DFT results

cubic BaF2 (110)/cubic Mg2Si (110) interface, fit 3 / r2SCAN+rVV10 with HSE06 band edges / valence offset (film less substrate): -6.69 eV / conduction offset (film less substrate): 1.60 eV